Within LAK ΔSCF on r2SCAN geometries, an O atom (of a hydroxyl; neighbours Ga at 1.99 Å (which has 5 O), Ga at 2.02 Å (4 O), In at 2.43 Å (5 O); H at 0.971 Å; 0.97 Å from the defect) at an O vacancy holding two H (charge +2; as one H on metal and a hydroxyl; the missing O was bonded to 2 In, 1 Ga and 1 Zn; nearest metals Ga at 1.7 Å, In at 2.2 Å, Zn at 2.6 Å, In at 2.7 Å and Ga at 3.7 Å) in amorphous In-Ga-Zn oxide (In:Ga:Zn = 1:3:2) (remark: a learned potential made the glass; without the cell's charged background, about 0.2 eV higher per unit of positive charge) is found to have a core-level O 1s binding-energy shift (relative to its element's mean in the defect-free film) of 2.46 eV. Within r2SCAN ΔSCF on r2SCAN+rVV10 geometries, an O atom (in O2; bonded to O, and to 2 Ir of the surface) of reacted O3 (split into O2 (on Ir) and O (on Ir)) on Ir(111) with one fcc-bound O atom per four top-layer Ir atoms (2×2 periodicity) (coverage 0.98 × 10¹⁴ cm⁻²) (remark: not checked against measurements; other products may be lower) is found to have a core-level O 1s binding-energy shift (relative to O bonded to O in gaseous O3, after adding the adsorbate-free surface's work function) of -4.82 eV, an initial-state part of the O 1s shift (relative to O bonded to O in gaseous O3, after adding the adsorbate-free surface's work function) of 0.46 eV and a final-state (screening) part of the O 1s shift (relative to O bonded to O in gaseous O3, after adding the adsorbate-free surface's work function) of -5.28 eV. Within PBEsol ΔSCF on HSE06 geometries, an O atom (bonded to 2 Si at 1.61 to 1.69 Å with an angle of 117°; 3.0 Å from the defect's centre; 0.4 Å into the amorphous SiO2 from the interface) at a Ge dangling bond (backed by two Si and one Ge) (charge -1; 1.0 Å into the Si0.5Ge0.5 from the interface) in a stack of SiO2 on strain-relaxed Si0.5Ge0.5(001) (remark: atoms' shifts narrowly missed their lab check; one small model of the interface; the alloy is an ordered stand-in) is found to have a core-level O 1s binding-energy shift (relative to the same atom without the defect) of -0.48 eV, an initial-state part of the O 1s shift (relative to the same atom without the defect) of -0.44 eV and a final-state (screening) part of the O 1s shift (relative to the same atom without the defect) of -0.04 eV. Within r2SCAN ΔSCF, an O atom (neighbours Zn at 1.91 Å (which has 4 O), Zn at 1.96 Å (4 O), Zn at 2.00 Å (4 O), In at 2.18 Å (5 O)) in amorphous ternary oxide containing indium and zinc in a mole ratio of 1 to 2 (non-defective cell, melt-quench realization 1) (remark: not checked against measurements; a learned potential made the glass) is found to have a core-level O 1s binding-energy shift (relative to its element's mean in the defect-free film) of -0.10 eV. A scandium-on-gallium substitution in monoclinic indium gallium zinc oxide [P2/m, No. 10] (Ga and Zn ordered in rows, charge 0, atom: O with 1 Ga at 1.87 Å, 2 Zn at 1.97 to 2.33 Å and 1 Sc at 2.01 Å, 2.0 Å from the defect) was studied in r2SCAN ΔSCF (remark: such values missed their lab check), where its core-level O 1s binding-energy shift (relative to the same site in the perfect crystal) equals -0.26 eV, its core-level O 1s binding-energy shift (relative to the mean over O's sites in the perfect crystal) equals 0.00 eV, its initial-state part of the O 1s shift (relative to the same site in the perfect crystal) equals -0.26 eV and its final-state (screening) part of the O 1s shift (relative to the same site in the perfect crystal) equals 0.00 eV. Within r2SCAN ΔSCF, a vacancy on the lanthanum sublattice adjacent to a hydrogen interstitial in A-lanthanum(III) oxide (charge -2, atom: O with 1 H at 0.97 Å and 3 La at 2.52 to 2.55 Å, 1.0 Å from the defect) (remark: such values missed their lab check) is found to have a core-level O 1s binding-energy shift (relative to the same site in the perfect crystal) of 1.87 eV, a core-level O 1s binding-energy shift (relative to the mean over O's sites in the perfect crystal) of 2.00 eV, an initial-state part of the O 1s shift (relative to the same site in the perfect crystal) of 0.83 eV and a final-state (screening) part of the O 1s shift (relative to the same site in the perfect crystal) of 1.04 eV. An O atom (neighbours Zn at 2.05 Å (which has 5 O), In at 2.12 Å (5 O), In at 2.17 Å (5 O), Zn at 2.19 Å (4 O); 2.44 Å from the defect) at an O vacancy holding two H (charge 0; as two H on metals; the missing O was bonded to 1 In and 3 Zn; nearest metals Zn at 1.9 Å, Zn at 1.9 Å, In at 2.1 Å, Zn at 2.2 Å and In at 3.6 Å) in amorphous oxide with a metal composition of In:Ga:Zn = 5:1:6 was studied in r2SCAN ΔSCF (remark: not checked against measurements; a learned potential made the glass), where its core-level O 1s binding-energy shift (relative to its element's mean in the defect-free film) equals -0.08 eV. Within PBEsol ΔSCF on HSE06 geometries, an O atom (bonded to 1 Si at 1.64 Å and 2 Hf at 2.10 to 2.40 Å; 1.3 Å into the amorphous SiO2 from the SiO2/HfO2 interface nearest the channel's upper face) in a stack of HfO2/SiO2 on Si(001) (model 2) (remark: atoms' shifts narrowly missed their lab check; one small model of the interface) is found to have a core-level O 1s binding-energy shift (relative to the mean line inside the amorphous SiO2 on the channel's upper face) of -0.46 eV, an initial-state part of the O 1s shift (relative to the mean line inside the amorphous SiO2 on the channel's upper face) of 0.17 eV and a final-state (screening) part of the O 1s shift (relative to the mean line inside the amorphous SiO2 on the channel's upper face) of -0.63 eV. An O atom (in C2H4O2; bonded to H and C) of reacted acetic acid (inserted into a surface Si-Si bond) on H-covered Si(100)-p(2×1) with all dimers doubly occupied (one H per dimer Si) (coverage 0.85 × 10¹⁴ cm⁻²) was studied in PBEsol ΔSCF on r2SCAN+rVV10 geometries (remark: not checked against measurements; other products may be lower), where its core-level O 1s binding-energy shift (relative to O bonded to H and C in gaseous AcOH) equals -2.52 eV. An O atom (bonded to 2 Si at 1.64 to 1.66 Å with an angle of 134°; 2.7 Å from the defect's centre; 3.1 Å into the amorphous SiO2 from the interface) at an O vacancy (charge 0; 5.3 Å into the amorphous SiO2 from the interface) in a stack of SiO2/Si(001) was studied in r2SCAN ΔSCF on HSE06 geometries (remark: atoms' shifts narrowly missed their lab check; one small model of the interface), where its core-level O 1s binding-energy shift (relative to the mean line inside the amorphous SiO2 without the defect) equals -0.52 eV. F on C's site next to interstitial O in 4H-SiC [P63mc] (4H polytype, charge +1, on the C site with 4 Si at 1.89 Å, atom: O with 2 Si at 1.64 Å and 1 F at 2.07 Å, part of the defect) was studied in PBEsol ΔSCF on r2SCAN geometries (remark: such values missed their lab check), where its core-level O 1s binding-energy shift (relative to O on C's site at charge +2) equals -2.35 eV. An oxygen divacancy in beta-gallia (charge 0, on the O site with 3 Ga at 1.84 to 1.94 Å, atom: O with 4 Ga at 1.93 to 2.07 Å, 3.0 Å from the defect) was studied in r2SCAN ΔSCF (remark: such values missed their lab check), where its core-level O 1s binding-energy shift (relative to the same site in the perfect crystal) equals -0.38 eV, its core-level O 1s binding-energy shift (relative to the mean over O's sites in the perfect crystal) equals -0.28 eV, its initial-state part of the O 1s shift (relative to the same site in the perfect crystal) equals -0.24 eV and its final-state (screening) part of the O 1s shift (relative to the same site in the perfect crystal) equals -0.14 eV. Within PBEsol ΔSCF on HSE06+D3(BJ) geometries, an O atom (bonded to 1 H at 0.96 Å and 2 Hf at 2.12 to 2.18 Å; 1.2 Å into the amorphous HfO2 from the interface) in a stack of 1L WS2 covered by amorphous HfO2 (remark: atoms' shifts narrowly missed their lab check; one small model of the interface) is found to have a core-level O 1s binding-energy shift (relative to the mean line inside the amorphous HfO2) of 1.43 eV, an initial-state part of the O 1s shift (relative to the mean line inside the amorphous HfO2) of 0.78 eV and a final-state (screening) part of the O 1s shift (relative to the mean line inside the amorphous HfO2) of 0.65 eV. Within HSE06 ΔSCF, an O atom (bonded to 3 Hf at 2.08 to 2.48 Å and 1 In at 2.21 Å; 2.4 Å into the amorphous HfO2 from the interface) in a stack of amorphous HfO2 on amorphous In2O3 (remark: atoms' shifts narrowly missed their lab check; one small model of the interface; includes this model's interface dipole) is found to have a core-level O 1s binding-energy shift (relative to the mean line inside the amorphous In2O3) of 0.10 eV. An O atom (bonded to 2 Hf at 2.00 to 2.03 Å and 1 Ti at 2.00 Å; 2.8 Å from the defect's centre; 2.0 Å into the amorphous HfO2 from the electrode's outer plane) at an O vacancy (1.8 Å into the amorphous HfO2 from the electrode's outer plane) in a stack of Ti3AlC(001)/a-HfO2/Ti3AlC(001) MIM structure was studied in PBEsol ΔSCF on r2SCAN geometries (remark: atoms' shifts narrowly missed their lab check; one small model of the interface; the stack's own moments are left out; the shift's zero is unsure by a few tenths of an eV), where its core-level O 1s binding-energy shift (relative to the mean line 3 to 5.5 Å from the metal in the amorphous HfO2 without the defect) equals -0.51 eV, its initial-state part of the O 1s shift (relative to the mean line 3 to 5.5 Å from the metal in the amorphous HfO2 without the defect) equals -0.12 eV and its final-state (screening) part of the O 1s shift (relative to the mean line 3 to 5.5 Å from the metal in the amorphous HfO2 without the defect) equals -0.39 eV. An O atom (bonded to H and C, and to Hf of the surface; donating an H bond to O) of intact adsorbed BuOH on a-HfO2 (6.7 OH/nm²) (coverage 0.84 × 10¹⁴ cm⁻²) was studied in HSE06 ΔSCF on r2SCAN+rVV10 geometries (remark: not checked against measurements; one small patch, and a learned potential made the glass), where its core-level O 1s binding-energy shift (relative to O bonded to H and C in gaseous BuOH) equals -1.13 eV.